[r2SCAN+rVV10] Cl12 K4 Rh1 Sb1 in P4/mmm: K 3p PDOS per atom integrated over occupied states = 6.0, centre of gravity of the occupied K 3p states with respect to the top of the valence band = -12.78 eV, Rh 4d PDOS per atom integrated over occupied states = 7.6, centre of gravity of the occupied Rh 4d states with respect to the top of the valence band = -1.98 eV, Sb 5s PDOS per atom integrated over occupied states = 0.9, centre of gravity of the occupied Sb 5s states with respect to the top of the valence band = -10.00 eV
[DFT-r2SCAN] Cu3 Ga1 Zr2 in Fmmm: Zr 4d PDOS per atom integrated over occupied states = 3.2, occupied Zr 4d band center relative to the Fermi level = -2.22 eV, Cu 3d PDOS per atom integrated over occupied states = 9.7, occupied Cu 3d band center relative to the Fermi level = -3.34 eV, Ga 4s PDOS per atom integrated over occupied states = 1.2, occupied Ga 4s band center relative to the Fermi level = -6.89 eV